First-principles data

tetragonal HfO2, K_Hf defect; DFT-HSE06 (remark: this charge state isn't settled); distance from the K atom to its nearest neighbour, O (charge +1) 2.34 Å; displacement of the K atom from the lattice site (charge +1) 0.12 Å; distance from the K atom to its nearest neighbour, O (charge 0) 2.31 Å; displacement of the K atom from the lattice site (charge 0) 0.19 Å; distance from the K atom to its nearest neighbour, O (charge -3) 2.44 Å; displacement of the K atom from the lattice site (charge -3) 0.00 Å